{"formula": "HfCuAg", "sg": "I4mm", "case": "on the lattice of HfAuAg", "xc": "BEEF-vdW", "calculated bandgap [eV]": 0.00}
{"formula": "Cu3TaS2Te2", "sg": "Cmm2", "case": "+3% uniaxial strain along [010]", "xc": "HISS+SOC", "calculated bandgap [eV]": 2.02}
{"formula": "LaScPt2Ga2", "sg": "P-3m1", "xc": "HSE06 hybrid DFT", "calculated bandgap [eV]": 0.00}
{"formula": "C2F6O3", "sg": "P-1", "case": "pressure: 3 GPa", "xc": "HSE06+D3(BJ)", "calculated bandgap [eV]": 7.82}
{"formula": "TiSe2Br2", "sg": "C2/m", "xc": "DFT-LDA", "calculated bandgap [eV]": 0.68}
{"formula": "NaLiCdO2", "sg": "C2/m", "case": "ε_biax = +0.75% in the (001) plane", "xc": "HSEsol", "calculated bandgap [eV]": 2.43}
{"formula": "YScCu", "sg": "I4mm", "case": "keeping the YScAg lattice", "xc": "HSE06 hybrid DFT", "calculated bandgap [eV]": 0.00}
{"formula": "InGa2AsSb2", "sg": "P3m1", "case": "under biaxial strain of -4.5% in the (10-10) plane, other dimensions fixed", "xc": "vdW-DF-cx", "calculated bandgap [eV]": 0.00}
{"formula": "ZrSiC2", "sg": "P63mc", "xc": "M11", "calculated bandgap [eV]": 5.89}
{"formula": "CsKAu2F8", "sg": "Imm2", "case": "keeping the CsRbAu2F8 lattice", "xc": "HISS+SOC", "calculated bandgap [eV]": 5.81}
{"formula": "Na2MgSiSe4", "sg": "I-42m", "case": "keeping the Na2CdSiSe4 lattice", "xc": "HSEsol", "calculated bandgap [eV]": 2.85}
{"formula": "PtAg5", "sg": "P4/mmm", "xc": "mBEEF", "calculated bandgap [eV]": 0.00}